First-principles data

Q: What does EAM (force field) give for AgPtCuAl (Pmmm)?
A: The highest zone-centre vibration of the computed cell is 307.1 cm⁻¹.

Task: estimate the hybrid DFT (HSE06) result for Ca3SrSiGeO8 (C2, monoclinic).
Answer: highest zone-centre vibration of the computed cell 906.6 cm⁻¹ and energy of mixing from Sr4SiGeO8 and Ca4SiGeO8 in the F222 structure 4.127 meV/atom

Q: What does rVV10 give for BiSbP2S2 (P1, triclinic)?
A: The highest zone-centre vibration of the computed cell is 428.4 cm⁻¹.

Q: What does r2SCAN+D3(BJ)-ATM give for IrTiLiSi (F-43m, cubic)?
A: The highest zone-centre vibration of the computed cell is 491.2 cm⁻¹.

Task: estimate the hybrid DFT (HSE06) result for Cs2NaLiMn2Te4 (C222) (remark: not the ground state).
Answer: highest zone-centre vibration of the computed cell 326.7 cm⁻¹, largest spin moment on one atom 4.693 μB and energy of mixing from CsLiMnTe2 and CsNaMnTe2 in the I-4m2 structure -3.348 meV/atom

Task: estimate the r2SCAN+D3(BJ) result for SnMgO3 (Cmcm, orthorhombic).
Answer: highest zone-centre vibration of the computed cell 692.6 cm⁻¹

Task: estimate the hybrid DFT (HSE06) result for Cd2Zn2STe2Se (Pm).
Answer: highest zone-centre vibration of the computed cell 265.4 cm⁻¹ and energy of mixing from Cd2Zn2STe3 and Cd2Zn2SSe3 in the Amm2 structure 14.94 meV/atom

Q: What does DFT (PBEsol) give for Cu2ZnICl3 (Cm)?
A: The highest zone-centre vibration of the computed cell is 266.1 cm⁻¹ and the energy of mixing from Cu2ZnI4 and Cu2ZnCl4 in the P-42m structure is 8.636 meV/atom.

Task: estimate the hybrid DFT (HSE06) result for BiInRb2Br4Cl2 (P1, triclinic).
Answer: highest zone-centre vibration of the computed cell 214.7 cm⁻¹ and energy of mixing from Rb2InBiCl6 and Rb2InBiBr6 in the R3 structure 1.303 meV/atom

Task: estimate the hybrid DFT (HSE06) result for BiCa4Te2Br (I4/mmm, tetragonal).
Answer: highest zone-centre vibration of the computed cell 179.9 cm⁻¹

Q: What does DFT (r2SCAN) give for AgNa2RbS2 (Pnnm, orthorhombic)?
A: The highest zone-centre vibration of the computed cell is 350.1 cm⁻¹.

Q: What does DFT (r2SCAN) give for Al2AgLiTe4 (I-42m, tetragonal)?
A: The highest zone-centre vibration of the computed cell is 362.1 cm⁻¹.

Q: What does DFT (PBEsol) give for ordered In0.5Ga0.5As (Cmmm, orthorhombic)?
A: The highest zone-centre vibration of the computed cell is 260.3 cm⁻¹ and the energy of mixing from InAs and GaAs in the P42/mnm structure is 12.29 meV/atom.

Task: estimate the DFT (r2SCAN) result for NaAg2BiBr3Cl3 (P1).
Answer: highest zone-centre vibration of the computed cell 229.0 cm⁻¹ and energy of mixing from NaAg2BiBr6 and NaAg2BiCl6 in the R3 structure 3.218 meV/atom

Task: estimate the PET-MAD-S 1.6+D3(BJ) (machine-learned potential) result for La2SeSAt2 (Cm, monoclinic).
Answer: highest zone-centre vibration of the computed cell 250.7 cm⁻¹ and energy of mixing from LaSAt and LaSeAt in the R-3m structure 9.258 meV/atom

Q: What does DFT (PBEsol) give for NaCN (Pnma, orthorhombic)?
A: The highest zone-centre vibration of the computed cell is 2112 cm⁻¹.